We ran rev-vdW-DF2 on PtPdSe4 [C2/m] and found that its V/N is 22.4 Å³/atom.
When the neutral Co$_{\mathrm{Cr}}$ defect in V$_{2}$CrCo intermetallic [No. 123] (relative to the pure elements, supercell of 32 atoms) is calculated with r2SCAN+rVV10 (remark: doubtful), the formation enthalpy is -0.33 eV.
We ran optB88-vdW on the Bi$_{\mathrm{Co}}$ defect in hafnium cobalt silicide HfCoSi [No. 62] (substitution level 1/8) and found that its electronic density of states near the Fermi level (within about 0.4 eV) is 0.606 states/eV per atom.
When Mg5ZnGa6 [Immm] is calculated with SevenNet-l3i5 (machine-learned potential), the ΔH$_{f}$ is -0.10 eV/atom.
We ran MS-PBEl on the (001) surface of TiPd8 [I4/mmm] (3.9 Å film) and found that its vacuum work function is 4.72 eV.
When Ta$_{5}$TiFe$_{2}$ intermetallic [No. 115] is calculated with HISS, the calculated energy band gap is 0.00 eV.
When Ag$_{2}$Cu$_{4}$BiAsSe$_{8}$ [No. 38] is calculated with rVV10, the electronic density of states near the Fermi level (within about 0.4 eV) is 0.573 states/eV per atom and the excess enthalpy over a mechanical mixture of I-42m AgCu$_{2}$AsSe$_{4}$ and I-42m AgCu$_{2}$BiSe$_{4}$ is 7.879 meV per atom.
When the (110) surface of YPdAuIn intermetallic [No. 216] (film thickness 4.8 Å) is calculated with DFT-PBEsol, the vacuum work function is 3.65 eV.